[HISS] c-elemental silicon, complex of C on a lattice site and Au on a lattice site, net spin 1 μB at charge 0 and 2 μB at charge -1 (remark: the spin is unsure; such values missed their lab check): emission linewidth at 0 K for electron capture by the 0 charge state = 0.13 eV, emission FWHM at 0 K for hole capture in charge state -1 = 0.12 eV
[DD-r2SCAN] monoclinic hafnium dioxide (P2_1/c, no. 14), Os substitutional on Hf, net spin 3 μB at charge +1 and 2 μB at charge 0 (remark: such values missed their lab check): emission linewidth at 0 K for electron capture by the +1 charge state = 0.52 eV
[HSE06] 4H-SiC (P63mc), S on C's site, on the hexagonal site of C, net spin 1 μB at charge +1 and 0 μB at charge 0 (remark: such values missed their lab check): emission FWHM at 0 K for hole capture in charge state 0 = 0.48 eV
[HISS] β-trisilicon tetranitride, Pt at an interstitial site, net spin 1 μB at charge -1 and 0 μB at charge -2 (remark: one charge is never the lowest (negative U); such values missed their lab check): emission linewidth at 0 K for electron capture by the -1 charge state = 0.61 eV, emission FWHM at 0 K for hole capture in charge state -2 = 0.60 eV
[r2SCAN] alpha-quartz silicon dioxide, N at an interstitial site, net spin 1 μB at charge 0 and 0 μB at charge -1 (remark: such values missed their lab check): emission FWHM at 0 K for hole capture in charge state -1 = 0.59 eV
[HISS] wurtzite gallium(III) nitride, Pt substitutional on Ga, net spin 3 μB at charge 0 and 2 μB at charge -1 (remark: such values missed their lab check): emission FWHM at 0 K for hole capture in charge state -1 = 0.36 eV
[DD-r2SCAN] β-gallia, C at an interstitial site, net spin 0 μB at charge +2 and 1 μB at charge +1 (remark: one charge is never the lowest (negative U); the host also self-traps holes; such values missed their lab check): emission FWHM at 0 K for hole capture in charge state +1 = 0.65 eV
[DD-r2SCAN] alpha-aluminium oxide, Os substitutional on Al, net spin 2 μB at charge +1 and 1 μB at charge 0 (remark: such values missed their lab check): emission linewidth at 0 K for electron capture by the +1 charge state = 0.74 eV, emission FWHM at 0 K for hole capture in charge state 0 = 0.72 eV